We ran PBE0+D3(BJ)-ATM on GaSc$_5$N$_6$ (C2/m, No. 12) and found that its calculated bandgap energy is 2.04 eV.